| crystal | system | functional | remark | calculated ε̄_p(min) − EV of the in-gap Te p level, minority spin [eV] | calculated bottom of the minority-spin Te p level in the gap above the valence band edge [eV] | calculated upper edge of the minority-spin Te p in-gap level relative to the VBM [eV] | occupation of the in-gap Te p level in the minority-spin channel [%] | minority-spin Te p gap-level weight on Te [%] |
|---|---|---|---|---|---|---|---|---|
| P63mc AlN containing 1.3×10²¹ cm⁻³ of Te_N substitutional defects (2.78% of N sites) | periodic neutral doping, host r2SCAN lattice, single mirror plane at the site, without spin-orbit coupling | HSE06 on r²SCAN geometries | not checked against measurements; the valence band edge is ill-defined | 0.64 | 0.22 | 1.12 | 100 | 43 |